| compound | system | theory | remark | isotropic P-31 hyperfine coupling of the atom with the most spin (charge state +1) [MHz] |
|---|---|---|---|---|
| P on Si's site with added H near the interface of Si4O5N2 on Si(001) | 3.5 Å into the Si from interface 1 | HSE06 | one site in one model; this method missed its lab check | 428.2 |